{"formula": "orthorhombic Rb2PdP2", "sg": "Cmcm", "xc": "r²SCAN+rVV10", "average volume per atom [Å3/atom]": 28.1}